r²SCAN gives lutetium cobalt carbide (LuCoC2) in Amm2 a ⟨V_Bader⟩(Lu) of 12.5 Å^3, a ⟨V_Bader⟩(Co) of 11.9 Å^3 and a ⟨V_Bader⟩(C) of 10.3 Å^3.
r²SCAN+rVV10 gives cesium copper thorium selenide (Cs2Cu2ThSe4) in C2/m a ⟨V_Bader⟩(Cs) of 36.3 Å^3, a ⟨V_Bader⟩(Cu) of 14.8 Å^3, a ⟨V_Bader⟩(Th) of 21.5 Å^3 and a ⟨V_Bader⟩(Se) of 32.6 Å^3.
r²SCAN+rVV10 gives RbPbBr3 in Cmcm a ⟨V_Bader⟩(Rb) of 28.4 Å^3, a ⟨V_Bader⟩(Pb) of 25.2 Å^3 and a ⟨V_Bader⟩(Br) of 41.1 Å^3.
r²SCAN predicts that La2(HPO3)3 in Pnma has a ⟨V_Bader⟩(La) of 17.9 Å^3, a ⟨V_Bader⟩(H) of 9.3 Å^3, a ⟨V_Bader⟩(P) of 3.7 Å^3 and a ⟨V_Bader⟩(O) of 15.4 Å^3.
r²SCAN+rVV10 gives BiThNSe2 in P4/nmm a ⟨V_Bader⟩(Bi) of 24.5 Å^3, a ⟨V_Bader⟩(Th) of 20.5 Å^3, a ⟨V_Bader⟩(N) of 13.3 Å^3 and a ⟨V_Bader⟩(Se) of 32.8 Å^3.
r²SCAN+rVV10 gives ordered Cs1.5Na0.5NpTe3 in C2/m a ⟨V_Bader⟩(Cs) of 40.5 Å^3, a ⟨V_Bader⟩(Na) of 10.6 Å^3, a ⟨V_Bader⟩(Np) of 22.7 Å^3 and a ⟨V_Bader⟩(Te) of 50.6 Å^3.
r²SCAN+rVV10 gives La6P3Se2S in C2/m a ⟨V_Bader⟩(La) of 22.7 Å^3, a ⟨V_Bader⟩(P) of 32.0 Å^3, a ⟨V_Bader⟩(Se) of 33.2 Å^3 and a ⟨V_Bader⟩(S) of 30.4 Å^3.
r²SCAN predicts that the La-Au-Zn-Ga compound La2Au3Zn4Ga in P-4m2 has a ⟨V_Bader⟩(La) of 22.6 Å^3, a ⟨V_Bader⟩(Au) of 26.1 Å^3, a ⟨V_Bader⟩(Zn) of 15.5 Å^3 and a ⟨V_Bader⟩(Ga) of 19.1 Å^3.
r²SCAN gives ThCr2Si2-type SrPd2Sb2 a ⟨V_Bader⟩(Sr) of 20.0 Å^3, a ⟨V_Bader⟩(Pd) of 22.2 Å^3 and a ⟨V_Bader⟩(Sb) of 27.3 Å^3.
r²SCAN+rVV10 gives ordered W0.5Mo0.5Te0.5Se0.5S in P3m1 a ⟨V_Bader⟩(W) of 14.5 Å^3, a ⟨V_Bader⟩(Mo) of 13.4 Å^3, a ⟨V_Bader⟩(Te) of 26.7 Å^3, a ⟨V_Bader⟩(Se) of 23.9 Å^3 and a ⟨V_Bader⟩(S) of 22.0 Å^3.
r²SCAN gives cerium tungsten nitride (Ce3W2N6) in I4/mmm a ⟨V_Bader⟩(Ce) of 17.7 Å^3, a ⟨V_Bader⟩(W) of 12.2 Å^3 and a ⟨V_Bader⟩(N) of 12.7 Å^3.
r²SCAN gives Ba2ZnSi in P21/m a ⟨V_Bader⟩(Ba) of 33.3 Å^3, a ⟨V_Bader⟩(Zn) of 31.2 Å^3 and a ⟨V_Bader⟩(Si) of 39.1 Å^3.
r²SCAN+U predicts that Ni2HfGeO6 in R3 has a ⟨V_Bader⟩(Ni) of 8.9 Å^3, a ⟨V_Bader⟩(Hf) of 9.9 Å^3, a ⟨V_Bader⟩(Ge) of 6.2 Å^3 and a ⟨V_Bader⟩(O) of 11.6 Å^3.
r²SCAN+rVV10 gives Ce2AmBi3 in P-3m1 a ⟨V_Bader⟩(Ce) of 24.1 Å^3, a ⟨V_Bader⟩(Am) of 24.9 Å^3 and a ⟨V_Bader⟩(Bi) of 44.8 Å^3.
r²SCAN gives the Rh-Ir-Pt compound Rh2IrPt2 in Immm a ⟨V_Bader⟩(Rh) of 13.2 Å^3, a ⟨V_Bader⟩(Ir) of 15.0 Å^3 and a ⟨V_Bader⟩(Pt) of 15.4 Å^3.
r²SCAN predicts that NiCu2Au4 in I4/mmm has a ⟨V_Bader⟩(Ni) of 10.8 Å^3, a ⟨V_Bader⟩(Cu) of 11.1 Å^3 and a ⟨V_Bader⟩(Au) of 19.3 Å^3.
r²SCAN+U+rVV10 gives MnSeO4·5H2O in P-1 a ⟨V_Bader⟩(Mn) of 10.0 Å^3, a ⟨V_Bader⟩(H) of 1.8 Å^3, a ⟨V_Bader⟩(Se) of 8.5 Å^3 and a ⟨V_Bader⟩(O) of 17.2 Å^3.
r²SCAN gives the Zr-Pd-Au compound Zr2Pd3Au4 in C2/m a ⟨V_Bader⟩(Zr) of 12.7 Å^3, a ⟨V_Bader⟩(Pd) of 17.1 Å^3 and a ⟨V_Bader⟩(Au) of 19.4 Å^3.
r²SCAN+rVV10 gives La7P5S in Cmcm a ⟨V_Bader⟩(La) of 24.7 Å^3, a ⟨V_Bader⟩(P) of 31.9 Å^3 and a ⟨V_Bader⟩(S) of 33.2 Å^3.
r²SCAN gives Mg16ZnAl12 in I-43m a ⟨V_Bader⟩(Mg) of 8.3 Å^3, a ⟨V_Bader⟩(Zn) of 20.4 Å^3 and a ⟨V_Bader⟩(Al) of 34.7 Å^3.
r²SCAN+U predicts that Ba4Mn3O10 in Cmce has a ⟨V_Bader⟩(Ba) of 22.6 Å^3, a ⟨V_Bader⟩(Mn) of 6.6 Å^3 and a ⟨V_Bader⟩(O) of 12.9 Å^3.
r²SCAN+rVV10 predicts that Rb2PuSe3 in C2/m has a ⟨V_Bader⟩(Rb) of 28.7 Å^3, a ⟨V_Bader⟩(Pu) of 20.8 Å^3 and a ⟨V_Bader⟩(Se) of 39.7 Å^3.
r²SCAN gives the Y-Ni-In compound Y5Ni2In4 in Pbam a ⟨V_Bader⟩(Y) of 17.2 Å^3, a ⟨V_Bader⟩(Ni) of 22.1 Å^3 and a ⟨V_Bader⟩(In) of 31.7 Å^3.
r²SCAN predicts that the La-Ru-Al compound LaRuAl in Pnma has a ⟨V_Bader⟩(La) of 21.6 Å^3, a ⟨V_Bader⟩(Ru) of 28.5 Å^3 and a ⟨V_Bader⟩(Al) of 11.9 Å^3.
r²SCAN+rVV10 gives La6P2NS3 in C2/m a ⟨V_Bader⟩(La) of 22.2 Å^3, a ⟨V_Bader⟩(P) of 30.1 Å^3, a ⟨V_Bader⟩(N) of 19.2 Å^3 and a ⟨V_Bader⟩(S) of 28.9 Å^3.
r²SCAN+U predicts that actinium plutonium oxide (Ac6PuO12) in R-3 has a ⟨V_Bader⟩(Ac) of 22.6 Å^3, a ⟨V_Bader⟩(Pu) of 14.6 Å^3 and a ⟨V_Bader⟩(O) of 16.4 Å^3.
r²SCAN+rVV10 gives ordered Cs0.5Rb0.5Po2 in P4/mmm a ⟨V_Bader⟩(Cs) of 41.0 Å^3, a ⟨V_Bader⟩(Rb) of 30.8 Å^3 and a ⟨V_Bader⟩(Po) of 46.6 Å^3.
r²SCAN gives the Ba-Cu-Al compound BaCuAl in P213 a ⟨V_Bader⟩(Ba) of 29.7 Å^3, a ⟨V_Bader⟩(Cu) of 30.2 Å^3 and a ⟨V_Bader⟩(Al) of 20.1 Å^3.
r²SCAN predicts that the La-Ag-In compound La6AgIn3 in P21/m has a ⟨V_Bader⟩(La) of 28.1 Å^3, a ⟨V_Bader⟩(Ag) of 33.8 Å^3 and a ⟨V_Bader⟩(In) of 36.6 Å^3.
r²SCAN+rVV10 predicts that C7H4N2F2 in P-1 has a ⟨V_Bader⟩(C) of 9.4 Å^3, a ⟨V_Bader⟩(H) of 5.5 Å^3, a ⟨V_Bader⟩(N) of 20.0 Å^3 and a ⟨V_Bader⟩(F) of 14.5 Å^3.
r²SCAN predicts that bismuth aluminum oxide (Bi12AlO20) in I23 has a ⟨V_Bader⟩(Bi) of 19.3 Å^3, a ⟨V_Bader⟩(Al) of 3.6 Å^3 and a ⟨V_Bader⟩(O) of 14.1 Å^3.
r²SCAN gives thallium tin fluoride (Tl2SnF4) in P21/m a ⟨V_Bader⟩(Tl) of 29.1 Å^3, a ⟨V_Bader⟩(Sn) of 24.1 Å^3 and a ⟨V_Bader⟩(F) of 15.0 Å^3.